First-principles data

r2SCAN ΔSCF on r2SCAN+rVV10 geometries predicts that a surface Ge atom (bonded to 4 Ge, and to Al of the adsorbate; 1.6 Å below the adsorbate-free surface's top heavy atom) beside intact adsorbed AlMe3 on bare Ge(100) p(2×2) surface with tilted dimers (surface coverage 0.78 nm⁻²) (remark: its lab check passed, but had no case like this; a 3p hole stands in for the 3d one; at best metastable, as a reacted form is lower) has a binding energy E_b of the germanium 3d5/2 level with respect to the vacuum level of the surface without adsorbates (calibrated to one measured line) of 34.00 eV, a binding energy offset of the germanium 3d5/2 photoemission peak from the substrate's own peak of 0.20 eV, a Ge 3d5/2 BE shift from the substrate line (initial-state part only) of 0.24 eV and a final-state contribution to the Ge 3d5/2 core-level shift relative to the substrate peak of -0.04 eV. HSE06 ΔSCF on r2SCAN+rVV10 geometries predicts that a surface Ge atom (bonded to O, Ge and 2 Si; 2.8 Å below the adsorbate-free surface's top heavy atom) beside reacted F2 (split into 2 × F (on Si)) on Si0.5Ge0.5(100) with OH and H coadsorbed at the Si and Ge sites, respectively, of every dimer, on alternate sides of the row (surface coverage 0.82 nm⁻²) (remark: one random arrangement of the alloy; a 3p hole stands in for the 3d one; other products may be lower) has a binding energy E_b of the germanium 3d5/2 level with respect to the vacuum level of the surface without adsorbates (calibrated to one measured line) of 34.20 eV and a binding energy offset of the germanium 3d5/2 photoemission peak from the substrate's own peak of 0.78 eV.